Calculated properties

Formula  Symmetry  System  Method  Result
cubic SrTiO3  Pm-3m  Ge on Ti's site  r²SCAN  QTAIM charge of the Ge atom with the defect in the 0 charge state 2.55 e
zinc-blende GaSb  F-43m  Ge on Sb's site  r2SCAN+rVV10  QTAIM charge of the Ge atom with the defect in the -1 charge state -0.36 e
clean mixed-dimer InP(001)-(2×4) surface  -  neutral Ge atom on In's site, lateral cell area of 2.77 nm²  r2SCAN+rVV10  Bader charge of the Ge atom (in the top atomic layer) -0.01 e; Bader charge of the Ge atom (in the second atomic layer (a fourfold site next to one cation)) 0.45 e; Bader charge of the Ge atom (in the second atomic layer (a fourfold site next to two cations)) 0.13 e; Bader charge of the Ge atom (in the second atomic layer (a threefold site next to one cation)) 0.26 e; Bader charge of the Ge atom (in the fourth atomic layer) 0.75 e; Bader charge of the Ge atom (in the sixth atomic layer) 0.78 e
macedonite (lead titanate)  -  substitutional germanium on the titanium site  r²SCAN  QTAIM charge of the Ge atom with the defect in the 0 charge state 2.48 e